DFT results

Compound & Space group & Case & Method & Remark & net spin moment [μ_B/atom] & measured \\
\hline
monoclinic VNi2Te6 & C2/m & 1.5 GPa & rVV10 & - & 0.20 & - \\
trigonal Mn2Ga2Si & P-3m1 & - & DFT (LDA) & - & 0.58 & - \\
Ti4Ir2Co4NiPtAl4 & I-42m & -2% uniaxial strain along [001] & DFT (PBEsol) & - & 0.13 & - \\
EuSrTi2O6 & I-42m & at 6 GPa & mBEEF & - & 0.70 & - \\
orthorhombic perovskite NdGaO3 & - & ε_biax = +3% in the (001) plane, all other strains zero & DFT (PBEsol) & - & 0.60 & - \\
hexagonal Cu2NCl & P-6m2 & - & rev-vdW-DF2 & - & 0.20 & - \\
Ni & Fm-3m & - & r²SCAN+rVV10 & - & 0.70 & saturation moment per atom = 0.61 μB (fcc, 298 K) \\
Sr3HfTiMnO9 & P3m1 & on the lattice of Ba3HfTiMnO9 & DFT (PBEsol) & - & 0.20 & - \\
trigonal Ta3Nb2CrC6 & P3m1 & - & DFT (r2SCAN) & - & 0.19 & - \\
Mn2MoS2Se4 & P3m1 & - & HSEsol & - & 0.67 & - \\
RbCrSe2 & R-3m & on the lattice of CsCrSe2 & DFT (r2SCAN) & - & 0.75 & - \\
tetragonal Hf3VNi4 & P4/mmm & - & HSEsol & - & 0.44 & - \\
Cu3Au-type VPt3 & - & 6 GPa & PBEsol+SOC & - & 0.32 & VPt3 (Cu3Au type, Pm-3m) at ambient pressure: saturation moment per atom = 0.0253 μB (atomically ordered) \\
Co2Ni3Al3 & Amm2 & - & optB88-vdW & - & 0.12 & - \\
tetragonal YFeO3 & P4mm & - & BEEF-vdW & not the ground state & 0.95 & - \\
tetragonal Ru2CoPt4Al & P4/mmm & lattice fixed to that of Ru2CoPt4Cu & DFT (LDA) & - & 0.28 & - \\